{"formula": "clean Si(001)-2×1", "case": "reaction GeH3C4H9(g) → GeH2C4H9* + H* (dissociative adsorption) at facing atoms of two dimer rows (bare Si and bare Si), 2.36 nm² cell", "xc": "r2SCAN+rVV10", "r(Ge-Si), bond formed, in the product geometry [Å]": 2.39, "r(H-Si), bond formed, in the product geometry [Å]": 1.50}